substitutional fluorine impurity (F_O) in amorphous In-Ga-Zn-O of composition In:Ga:Zn = 2:1:1; HISS (remark: a learned potential made the glass; not checked against measurements); standard deviation over sites of the Fermi level, counted upwards from the conduction band minimum, at which the ion takes two electrons and parts into a neutral O vacancy and a distant ion (charge +1) 0.13 eV
amorphous InGaZnO4 (quenching rate = 3 K/ps) with one O atom replaced by Cl; HSE06 (relaxed in HSE06) (remark: a learned potential made the glass; not checked against measurements; some of the neutral vacancies are shallow in r2SCAN, and may ionise in a larger cell); standard deviation over sites of the Fermi level, counted upwards from the conduction band minimum, at which the ion takes two electrons and parts into a neutral O vacancy and a distant ion (charge +1) 0.22 eV